Calculated properties

Compound; Space group; Case; Functional; Remark; Result
α-quartz SiO2; P3221; C on Si's site, net spin 1 μB at charge +1 and 0 μB at charge 0; DD-r2SCAN; "one vibration describes it poorly; the carrier changes its orbital on the way; such barriers missed their lab check, and real ones can be far lower"; Marcus capture barrier (hole capture at charge 0) 0.00 eV
w-AlN; -; Si substituting for N (Si_N), net spin 1 μB at charge +4 and 2 μB at charge +3; DD-r2SCAN; "it has rearranged away from the named sites; one charge is never the lowest (negative U); an unsure charge correction; one vibration describes it poorly; such barriers missed their lab check, and real ones can be far lower"; "Marcus capture barrier (electron capture at charge +4) 1.70 eV; Marcus capture barrier (hole capture at charge +3) 0.01 eV"
β-Si3N4; P63/m; Ta on Si's site, net spin 0 μB at charge +1 and 1 μB at charge 0; DD-r2SCAN; such barriers missed their lab check, and real ones can be far lower; Marcus capture barrier (electron capture at charge +1) 2.21 eV
diamond cubic Si; Fd-3m; vacancy–B complex (v_Si–B_Si), net spin 1 μB at charge 0 and 2 μB at charge -1; HISS; "the spin is unsure; the carrier changes its orbital on the way; such barriers missed their lab check, and real ones can be far lower"; "Marcus capture barrier (electron capture at charge 0) 0.09 eV; Marcus capture barrier (hole capture at charge -1) 0.52 eV"
zinc-blende SiGe; -; Rh substituting for Si (Rh_Si), an ordered alloy, net spin 1 μB at charge 0 and 0 μB at charge -1; DD-r2SCAN; "the same atoms are lower as another defect; such barriers missed their lab check, and real ones can be far lower"; "Marcus capture barrier (electron capture at charge 0) 0.02 eV; Marcus capture barrier (hole capture at charge -1) 0.55 eV"
α-Al2O3; R-3c; Se on O's site, net spin 1 μB at charge +3 and 0 μB at charge +2, in a metastable form at charge +3 and +2; DFT (r2SCAN); "one charge is never the lowest (negative U); one vibration describes it poorly; such barriers missed their lab check, and real ones can be far lower"; "Marcus capture barrier (electron capture at charge +3) 1.48 eV; classical capture barrier from the configuration-coordinate curves (hole capture at charge +2) 0.00 eV; Marcus capture barrier (hole capture at charge +2) 0.01 eV"
4H-SiC; -; O substituting for C (O_C), on the hexagonal site of C, net spin 0 μB at charge +2 and 1 μB at charge +1; HISS; "other motions may carry the capture; the carrier moves to other atoms on the way, and a lower barrier may exist; such barriers missed their lab check, and real ones can be far lower"; Marcus capture barrier (electron capture at charge +2) 0.09 eV
monoclinic HfO2; P21/c; Ru on Hf's site, net spin 2 μB at charge +2 and 3 μB at charge +1; DFT (r2SCAN); "a lower electronic state was found; from an extrapolated curve; such barriers missed their lab check, and real ones can be far lower"; Marcus capture barrier (electron capture at charge +2) 2.38 eV
bixbyite In2O3; -; Ga substituting for In (Ga_In), on the In site with 6 O neighbours at a mean 2.18 Å, net spin 1 μB at charge +1 and 0 μB at charge 0; HISS; "from an extrapolated curve; such barriers missed their lab check, and real ones can be far lower"; Marcus capture barrier (electron capture at charge +1) 0.42 eV
A-type La2O3; -; missing O atom (v_O), on the O site with 6 La neighbours at a mean 2.73 Å, net spin 0 μB at charge +2 and 1 μB at charge +1, in a metastable form at charge +2; DD-r2SCAN; "the host also self-traps holes; such barriers missed their lab check, and real ones can be far lower"; Marcus capture barrier (hole capture at charge +1) 1.62 eV
β-Ga2O3; C2/m; missing Ga atom (v_Ga), on the Ga site with 4 O neighbours at a mean 1.84 Å, net spin 1 μB at charge 0 and 2 μB at charge -1, in a metastable form at charge 0; DD-r2SCAN; "one charge is never the lowest (negative U); may be a broken-symmetry spin state; other motions may carry the capture; such barriers missed their lab check, and real ones can be far lower"; Marcus capture barrier (electron capture at charge 0) 0.87 eV
monoclinic ZrO2; P21/c; Li substituting for Zr (Li_Zr), net spin 1 μB at charge -2 and 0 μB at charge -3; HISS; "one charge is never the lowest (negative U); the host also self-traps holes; such barriers missed their lab check, and real ones can be far lower"; Marcus capture barrier (hole capture at charge -3) 0.01 eV
wurtzite GaN; -; W at an interstitial site (W_i), net spin 0 μB at charge +6 and 1 μB at charge +5, in a metastable form at charge +5; hybrid DFT (HSE06); "the same atoms are lower as another defect; an unsure charge correction; such barriers missed their lab check, and real ones can be far lower"; "Marcus capture barrier (electron capture at charge +6) 1.52 eV; classical capture barrier from the configuration-coordinate curves (hole capture at charge +5) 0.07 eV; Marcus capture barrier (hole capture at charge +5) 0.06 eV"
zinc-blende GaAs; -; Cr substituting for Ga (Cr_Ga), net spin 3 μB at charge 0 and 4 μB at charge -1; DFT (r2SCAN); such barriers missed their lab check, and real ones can be far lower; "Marcus capture barrier (electron capture at charge 0) 0.06 eV; Marcus capture barrier (hole capture at charge -1) 0.66 eV"
zinc-blende ZnS; F-43m; Sn on Zn's site, net spin 0 μB at charge +2 and 1 μB at charge +1; HISS; such barriers missed their lab check, and real ones can be far lower; "Marcus capture barrier (electron capture at charge +2) 0.36 eV; classical capture barrier from the configuration-coordinate curves (hole capture at charge +1) 0.61 eV; Marcus capture barrier (hole capture at charge +1) 0.46 eV"
CuAu-I ordered GaInAs2; -; missing Ga atom (v_Ga), net spin 0 μB at charge -1 and 1 μB at charge -2; DFT (r2SCAN); "the spin is unsure; may be a broken-symmetry spin state; depends on the cell's size; from an extrapolated curve; such barriers missed their lab check, and real ones can be far lower"; "Marcus capture barrier (electron capture at charge -1) 0.00 eV; Marcus capture barrier (hole capture at charge -2) 0.12 eV"